Computed values

At the LDA (VWN) level, FeMnGe (space group Pmmn) shows an electronic density of states near the Fermi level (within about 0.2 eV) of 0.651 states/eV per atom, a spin polarization near EF of -40.94 % and a largest local magnetic moment (spin contribution) of 2.742 Bohr magnetons. According to HSEsol, Zn2SrO3 (space group Immm) has a computed lowest direct band-gap energy E_dir of 3.690 eV, a reciprocal of the direction-averaged inverse hole effective mass of 0.952 m₀, a Hill shear modulus of 64.88 GPa, a polycrystalline Young's modulus (Hill) of 168.8 GPa, a Poisson's ratio from the Hill-averaged bulk and shear moduli of 0.301 and a vL (polycrystal) of 6.084 km s⁻¹.